Computed values

| formula | symmetry | theory | remark | energy of mixing from Li4Cl3Br and Li4Cl3I in the R-3m structure [meV/atom] |
|---|---|---|---|---|
| Li12Cl9I2Br | C2/m | HSE03 | doubtful: it includes the strain energy of another functional's geometry | 0.986 |